We ran MS2 on cubic CoSe2 (Pa-3) and found that its spin moment of Co is 1.03 μB.